DFT-HSE06 run on La2Sn2O7 (C2/m) finished: computed energy gap = 4.4 eV [lab value: La2Sn2O7 (pyrochlore, Fd-3m): band gap 4.3 eV]
DFT-r2SCAN run on SrRh6B4 (P6/mmm), (10-10) surface finished: r2SCAN-calculated energy of nondissociative adsorption of CH₄ = -0.18 eV
DFT-r2SCAN run on Ti₂Nb₃Mo₄ (P-3m1, trigonal), (0001) facet finished: E_vac − E_F = 3.8 eV
r2SCAN+rVV10 run on CdV₂O₆ (Pbcn, orthorhombic) finished: bulk modulus K = 141 GPa